DFT results

r²SCAN gives a nearest-neighbor Cᵢ–Sn(Si) pair in diamond cubic silicon (charge -1, Cs symmetry, local vibrational mode: the 2nd highest of 4 found about its light atoms) (remark: the defect has a further local mode, which wasn't calculated) a harmonic vibrational wavenumber of 864 cm^-1, a harmonic mode frequency ω (64-site supercell, Brillouin zone sampled at one point) of 862 cm^-1, a harmonic LVM frequency (defect carbon as ¹³C instead of ¹²C) of 839 cm^-1 and a harmonic wavenumber for ²⁸Si → ³⁰Si substitution at a site 1.76 Å from the C atom of the defect of 858 cm^-1. PW6B95-D3(BJ)//ωB97X-D3(BJ) gives the gas-phase ligand-exchange reaction SiHCl₃ + In(CH₃)₃ → SiCl₃CH₃ + InH(CH₃)₂ (remark: not checked against measurements) a H(products) − H(reactants) at 298 K of -41.9 kJ/mol. HSE06 ΔSCF on r2SCAN geometries gives a Ga atom (with a share of the trapped electrons; neighbours O at 1.89, 1.94, 1.98 and 2.06 Å; nearest metal In at 2.71 Å; 2.72 Å from the defect) at an O vacancy holding one H (charge -1; as H on metal; the missing O was bonded to 4 In; nearest metals In at 2.0 Å, In at 2.5 Å, In at 2.5 Å, Ga at 2.7 Å and In at 3.2 Å) in amorphous In-Ga-Zn oxide (In:Ga:Zn = 10:1:1) (remark: not checked against measurements; a learned potential made the glass; it may ionize in a larger cell; metals trap two of the electrons, and in HSE06 such forms are almost never as stable as charge +1; includes a lasting rearrangement of the glass; without the cell's charged background, about 0.2 eV higher per unit of positive charge) a Ga 2p XPS binding energy shift vs. the mean over Ga atoms in the defect-free film of -0.40 eV. r²SCAN gives an O atom (neighbours Ga at 1.86 Å (which has 4 O), Ga at 1.87 Å (4 O), In at 2.10 Å (4 O)) in amorphous In-Ga oxide (In:Ga = 1:2) (defect-free, quenched sample 7) (remark: not checked against measurements; a learned potential made the glass) an O 1s XPS binding energy shift (initial-state approximation) referenced to the mean of all O sites in the defect-free film of 0.12 eV. DD-PBE0 on HSE06 geometries gives a nearest-neighbor Sc(Hf)–Al(Hf) pair in monoclinic hafnium oxide (charge -1, spin 1/2, about C1 symmetry, nucleus: Al with 6 O at 1.84 to 2.18 Å, part of the defect, 1.87 Å from the atom with the most spin) (remark: this charge is never the stable one) a ²⁷Al C_Q of -4.34 MHz and a local spin population from Voronoi analysis of -0.005 electrons. harmonic transition-state theory on r2SCAN+rVV10//rev-vdW-DF2 gives the dissociation of adsorbed CH₃CH₂CH₂ into adsorbed CH₃CHCH₂ and H on the Al/Ru-terminated RuAl(110) surface (remark: the same calculation in rev-vdW-DF2 missed its lab check on barriers; the slab's lower magnetic state isn't used) a log10 of the forward rate constant in s⁻¹ at 200 °C of 12.9, a log10 of the forward rate constant in s⁻¹ at 300 °C of 13.0, a log10 of the forward rate constant in s⁻¹ at 400 °C of 13.1 and a log10 of the site-normalized backward rate constant in s⁻¹ at unit coverages, 300 °C of 7.5. r2SCAN+rVV10 with HSE06 band edges predicts that interstitial Fe in In4AsP3 (space group P-43m) (an ordered alloy) (remark: a lower state may be missing) has a zero-phonon line (ZPL) for electron capture at q = +2 of 0.64 eV. BEEF-vdW on rev-vdW-DF2 geometries predicts that an ordered monolayer of the carboxylic acid C8H8O2 (R-COOH → RCOO* + H*, R = benzyl, H* on a surface anion) on clean rutile TiO₂(110) (3.49 molecules per nm², 2 per cell) (remark: not checked against measurements; sensitive to the slab's thickness) has a reaction energy per molecule relative to the uncoated surface and gas-phase molecules (negative = favorable) of -1.45 eV. HSE06+D3(BJ) predicts that S-on-O substitution near the interface between an amorphous HfO₂ overlayer and a MoS₂ monolayer (1.4 Å into the amorphous HfO2 from interface 2, at a site bonded to 4 Hf) (remark: one site in one model; a metastable level; includes a wider rearrangement of the stack; not converged with the cell's size; this method missed its lab check) has a +2/+1 transition energy above the valence-band top of single-layer MoS₂ of 2.07 eV, a (+2/+1) defect level below E_C of 1L MoS₂ of 0.05 eV, a (+2/+1) charge transition level above the a-HfO₂ VBM of 2.97 eV and a trap depth below the conduction band of amorphous HfO₂, +2/+1 transition of 2.59 eV. RPBE predicts that Al grain-boundary diffusion in the (101̄3)[12̄10] symmetric tilt GB of HCP Ru (remark: the same calculation in r2SCAN missed its lab check) has a substitutional aluminum energy relative to the most stable aluminum state there of 0.00 eV and an energy of substitutional Al paired with an Ru-site vacancy, relative to the lowest-energy Al state there of 1.75 eV. r²SCAN predicts that GaN (gallium nitride) (space group F4̄3m) (in tension along [111], other stresses relaxed) has a Ga-N bond length (most elongated bond of this type) under a tensile strain of 0% of 1.950 Å, a Ga-N bond length (most elongated bond of this type) under a tensile strain of 1% of 1.962 Å, a Ga-N bond length (most elongated bond of this type) under a tensile strain of 2.5% of 1.980 Å, a Ga-N bond length (most elongated bond of this type) under a tensile strain of 5% of 2.015 Å, a Ga-N bond length (most elongated bond of this type) under a tensile strain of 7.5% of 2.059 Å and a Ga-N bond length (most elongated bond of this type) under a tensile strain of 10% of 2.112 Å. r2SCAN+rVV10 predicts that the reaction O-SiH2I* + OH → O-SiHI* + H2O (hydrogen abstraction by a radical; following O-H* + SiH2I2 → O-SiH2I* + HI; the grafted Si is bonded to one O of the surface) on α-cristobalite SiO₂(101) surface with 4.9 single silanol groups/nm² (1.63 nm² cell) has a zero-point contribution to the reaction energy, with reactants and products each at infinite separation of 0.08 eV. r2SCAN+rVV10 predicts that one Ar atom in amorphous InGaZnO4 (at one cell's bottleneck, in a ring of 3 Ga, 2 In and 5 O atoms, centred 1.79 Å from the nearest atom of the undisturbed glass, closest contact Ar to O 2.47 Å, at the transition state) (remark: a learned potential made the glass; bonds of the glass change; a lower path may be missing) has a net charge on the Ar atom by Bader partitioning of -0.04 e, a greatest distance moved by any atom of the glass of 1.40 Å, a strain energy stored in the glass of 2.66 eV and a strain energy not recovered on removing the gas of 0.48 eV. r2SCAN on HSE06 geometries gives a nearest-neighbor O(N)–C(N) pair in h-boron nitride (space group P6₃/mmc) (at the measured lattice, charge +1, spin 1/2, about Cs symmetry, nucleus: N with 3 B at 1.43 to 1.46 Å, 2.53 Å from the atom with the most spin) (remark: in a test radical the isotropic part was over 25% off the all-electron value) an isotropic hyperfine parameter A_iso of ¹⁴N of 1.60 MHz and a ¹⁴N anisotropic hyperfine constant b (A∥ = a + 2b) of 1.57 MHz. r2SCAN+rVV10//rev-vdW-DF2 predicts that SiF₃I* → SiF₂I* + F* on the Mo/Si-terminated (110) surface of tetragonal MoSi₂ (remark: the same calculation in rev-vdW-DF2 missed its lab check; only an estimate, as no saddle converged) has an E_a from the adsorbed reactant of 0.65 eV and a transition-state energy referenced to the vapor-phase reactant of -0.18 eV. r²SCAN gives vacancy-mediated Ir diffusion in Ti₂AlN (space group P6₃/mmc) (on Al's site, paired with a vacancy of Al) a Bader charge of Ir in the lowest-energy configuration of -2.99 e, a magnetic moment of the iridium atom in the minimum-energy configuration of 0.03 μB, a relaxation volume in the lowest-energy state of -2.9 Å^3, a nearest iridium-titanium separation in the lowest-energy state of 2.77 Å and a nearest iridium-aluminum separation in the lowest-energy state of 2.82 Å.